Computed values

Crystal, Symmetry, System, Method, Remark, Result
Rb2NaCoF6, "Immm, no. 71", "(110) facet, outermost layer F, subsurface 2 Rb, from the bulk band edges", r2SCAN+U, -, electron affinity 4.0 eV
AlSb0.109P0.891, F-43m, random alloy, r2SCAN+rVV10, -, ΔHf -0.7 eV per atom
C8H13CdCl2N5O4, "P-1, no. 2", "Vac_O defect, Wyckoff 2i, x = 0.45, y = 0.95, z = 0.71, at equilibrium with the decomposition phases", r2SCAN+rVV10 with HSE06 band edges, "Its formation energy is below zero at every Fermi level, so either the crystal takes up this defect in bulk, or a competing phase that would limit it isn't listed", defect formation energy of the 0 charge state for EF at the valence band edge -0.32 eV
cubic yttrium(III) oxide, "Ia-3, no. 206", Si_Y–O_i center, DFT (r2SCAN), -, (+/-) CTL above the VBM 0.99 eV; (-/3-) CTL above the VBM 4.48 eV